Crystal	Symmetry	Case	Method	Remark	Result
the gas-phase dissociation SnMe3Ph⁻ → SnMe2Ph + CH3⁻	-	-	ωB97M-V//ωB97X-D3(BJ)	not checked against measurements; the ion is at best metastable	0 K dissociation energy 2.31 eV
polar orthorhombic (Pca21) HfO2 with N on 6.25% of the anion sites and compensating vacancies on 3.12% of the O sites	-	stress-free, Hf32O58N4 cell, uniform polarization reversal through the tetragonal structure	r2SCAN+rVV10	this method missed its lab check; the tetragonal structure is distorted; real films switch at far lower fields	intrinsic coercive field from max. dE/dP along the path, forward switching 11.1 MV/cm; intrinsic coercive field from the maximum slope of the switching path, backward 7.8 MV/cm
gaseous Cu(dmap)2⁺	-	singlet, cation of: bis(1-dimethylamino-2-propoxo)copper	ωB97X-D3(BJ)	-	net Hirshfeld charge on the Cu atom 0.68 e; Hirshfeld charge on each 1-dimethylamino-2-propoxo ligand 0.16 e
TiO2 with a rutile-type crystal structure	-	(001)-oriented film at 50% of the full misfit strain on MoO2, I-4 symmetry, axes of the ideal rutile cell, a ≤ b	PBEsol	not checked against measurements	unit-cell dimension a 4.719 Å; cell parameter along the b axis 4.719 Å; unit-cell dimension c 2.902 Å; V per formula unit 32.31 Å³
antipolar orthorhombic Pbca Hf0.5Zr0.5O2 with a silicon cation fraction of 6.25%	-	lattice-matched to the polar phase's (111) plane under -3% biaxial strain, own minimum-energy orientation, cation disorder from a single Hf15Zr15Si2O64 SQS	PBEsol	not checked against measurements; the monoclinic phase is strongly distorted	ΔE relative to the m-phase film 50.9 meV per formula unit
amorphous SiO2 surface at a coverage of 4.1 OH per nm²	-	C atom (in a molecule with no bond to the surface; bonded to H, C and 2 Co) of intact adsorbed dicobalt hexacarbonyl tert-butylacetylene, surface coverage 0.69 nm⁻²	HSE06 ΔSCF on r2SCAN+rVV10 geometries	not checked against measurements; one small patch, and a learned potential made the glass; the surface is metastable, as it has a lower form	core-level C 1s binding-energy shift (relative to C bonded to H, C and 2 Co in gaseous CCTBA) -0.60 eV
platinum dialuminide (PtAl2)	No. 225	Pt–Al vacancy pair	RPBE	not checked against measurements	binding energy (Al vacancy and Pt vacancy, positive = bound) 0.30 eV
beta-gallium sesquioxide	-	Mg_Ga, lowest-energy configuration for each charge state	HSE06	the supercell may bias an open shell's anisotropy; not checked against measurements	formation energy change ΔE_form of the defect in charge state 0 for a -1.5% hydrostatic change in cell volume 67 meV; formation energy change ΔE_form of the defect in charge state 0 for a +1.5% hydrostatic change in cell volume -70 meV; strain-induced shift in formation energy under -2% in-plane biaxial strain on (001), charge state q = 0 113 meV; strain-induced shift in formation energy under +2% in-plane biaxial strain on (001), charge state q = 0 -133 meV; change in defect formation energy at -1% strain under uniaxial stress along [100], charge state 0 14 meV; change in defect formation energy at +1% strain under uniaxial stress along [100], charge state 0 -13 meV
aqueous conversion of [Hf(C6H6O7)(H2O)5]²⁺ (dodecahedral, singlet, ligand bound by 1 alcohol OH and 2 carboxyl O, protonated at carboxyl O and coordinated alcohol O) to [Hf(C6H6O7)(H2O)5]²⁺ (square antiprismatic, singlet, ligand bound by 1 alcohol O and 2 carboxyl O, protonated at carboxyl O ×2)	-	ligand, in any protonation state: citrate	r2SCAN-D4/SMD//B3LYP-D4 with no outer waters	not checked against measurements	standard Gibbs energy change at 25 °C -5.7 kJ/mol
first transition state in the aqueous cleavage of the Si-Si bond of SiH2(OH)-SiH2PH2 (a cluster model of phosphorus-doped silicon) by water	-	3 further explicit waters, in pure water, direct path with no adduct; at this point: Si-O forms, Si-Si breaks and H transfer	B3LYP-D4/C-PCM	-	Si–Si_LG distance (LG: leaving group) 3.212 Å; imaginary-mode frequency ν_i (magnitude) 74 cm-1; bond-forming Si–O distance 1.693 Å; angle between the incoming and leaving groups at the reaction center 164 deg
H-covered Si(111) at 7.8 H atoms/nm², starting from the clean (2×2) reconstruction with adatoms and rest atoms	-	reaction 1/2 H2(g) → H(surface), cell area 1.53 nm²	r2SCAN+rVV10	this method missed its lab check on metals; a rebuilt layer, which a real surface needn't reach	ΔE_r averaged over coverage from 0 to this value -0.94 eV; mean reaction energy between 5.2 nm⁻² and this coverage -0.93 eV
the gas-phase ion-pair formation e⁻ + Si(OH)(OtBu) → Si(OH)⁺ + OtBu⁻ + e⁻	-	-	B2GP-PLYP-D3(BJ)//ωB97X-D3(BJ)	not checked against measurements	E_th (thermochemical, 0 K) 9.65 eV